| Crystal | Space group | System | Method | Result | lab value |
|---|---|---|---|---|---|
| orthorhombic In₃Al₂As₄P | Imm2, orthorhombic | - | DFT (PBE) | mean P–neighbor distance (4 nearest neighbors) 2.574 Å | - |
| (112̄0) trigonal Al₂GaP₂As surface | P3m1, trigonal | 3.9 Å film | HSE06+D3(BJ) | calculated electronic band gap 2.79 eV | - |
| rock-salt NaBr | Fm-3m | Cl substituting for Br, 1 in 16 | DFT (PBE) | calculated largest spacing between adjacent energy levels near the Fermi level 4.095 eV; calculated HOMO-LUMO gap 4.095 eV | undoped NaBr (NaCl structure, Fm-3m): band gap 7.5 eV |
| (001) orthorhombic Ta₂NbC₃ surface | Immm, orthorhombic | 19.0 Å film | DFT (PBE) | near-Fermi-level density of states (DOS, window half-width ≈ 0.2 eV) 0.384 states/eV per atom | - |
| Ga₆Te₂Se₃S | - | ultrathin sheet | DFT (PBEsol) | ionization potential (IP) 5.66 eV | - |
| Cd2As2O7 | - | (110) film, about 11 Å thick | rev-vdW-DF2 | ionization potential (IP) 7.47 eV | - |
| (112̄0) rhombohedral Ga₄AlP₅ surface | R3m, rhombohedral | 5.8 Å film | DFT (PBEsol) | electron affinity 5.14 eV | - |
| (100) tetragonal zirconium silicon sulfide surface | P4/nmm, tetragonal | 12.4 Å film | DFT (PBEsol) | work function 4.56 eV | - |